We ran r²SCAN on Al2Cr3N6 in No. 182 and found that its heat of formation is -0.81 eV/atom.
When L21 Ni2HfGa is calculated with revTPSS, the heat of formation is -0.59 eV/atom.
When Ba39TcBi16O16 in I4/mmm is calculated with r²SCANh, the heat of formation is -1.87 eV/atom.
We ran r²SCAN on Li4Sr2YAlSiN6 in Cm and found that its heat of formation is -1.12 eV/atom.